At the r2SCAN+rVV10 level, CdClHO(11-20) [P63mc] (film thickness 3.7 Å) shows a computed smallest valence-to-conduction band gap at the same k-point of 3.999 eV.